{"compound": "orthorhombic GaScSr2O5", "method": "r2SCAN meta-GGA", "shear elastic modulus [GPa]": 63, "modulus of elasticity [GPa]": 162}
{"compound": "tetragonal Ni2CaGe2", "space_group": "I4/mmm", "method": "r2SCAN meta-GGA", "shear elastic modulus [GPa]": 45, "modulus of elasticity [GPa]": 118}
{"compound": "monoclinic ScCuAs2O7", "space_group": "C2", "method": "r2SCAN meta-GGA", "shear elastic modulus [GPa]": 38, "modulus of elasticity [GPa]": 103}
{"compound": "Cs4P2Se9", "space_group": "C2/c", "method": "r2SCAN meta-GGA", "shear elastic modulus [GPa]": 6, "modulus of elasticity [GPa]": 15}
{"compound": "monoclinic Zn3Sb2", "space_group": "C2/m", "method": "r2SCAN meta-GGA", "shear elastic modulus [GPa]": 22, "modulus of elasticity [GPa]": 55}
{"compound": "monoclinic NbCuO3", "space_group": "C2/m", "method": "r2SCAN+U+rVV10", "shear elastic modulus [GPa]": 27, "modulus of elasticity [GPa]": 71}
{"compound": "Ag4SbSe5", "space_group": "I4/m", "method": "r2SCAN meta-GGA", "shear elastic modulus [GPa]": 24, "modulus of elasticity [GPa]": 64}
{"compound": "trigonal SnTi2O6", "space_group": "P-31m", "method": "r2SCAN meta-GGA", "shear elastic modulus [GPa]": 119, "modulus of elasticity [GPa]": 303}
{"compound": "orthorhombic TiSc2N3", "space_group": "Immm", "method": "r2SCAN meta-GGA", "shear elastic modulus [GPa]": 186, "modulus of elasticity [GPa]": 443}
{"compound": "hexagonal Ga3RuZr2", "space_group": "P63/mmc", "method": "r2SCAN meta-GGA", "shear elastic modulus [GPa]": 88, "modulus of elasticity [GPa]": 221}
{"compound": "rhombohedral Al4Co5Mn", "space_group": "R-3m", "method": "r2SCAN meta-GGA", "shear elastic modulus [GPa]": 115, "modulus of elasticity [GPa]": 288}
{"compound": "MnFe3Si4", "space_group": "R3", "method": "r2SCAN meta-GGA", "shear elastic modulus [GPa]": 115, "modulus of elasticity [GPa]": 292}
{"compound": "TlAsO2", "space_group": "Cc", "method": "r2SCAN+rVV10", "shear elastic modulus [GPa]": 9, "modulus of elasticity [GPa]": 25}
{"compound": "tetragonal Zn4Ag8Nd", "space_group": "I4/mmm", "method": "r2SCAN meta-GGA", "shear elastic modulus [GPa]": 27, "modulus of elasticity [GPa]": 74}
{"compound": "trigonal Ga2FeSe4", "space_group": "P-3m1", "method": "r2SCAN+rVV10", "shear elastic modulus [GPa]": 20, "modulus of elasticity [GPa]": 52}
{"compound": "rhombohedral BaSiF6", "space_group": "R-3m", "method": "r2SCAN meta-GGA", "shear elastic modulus [GPa]": 29, "modulus of elasticity [GPa]": 75}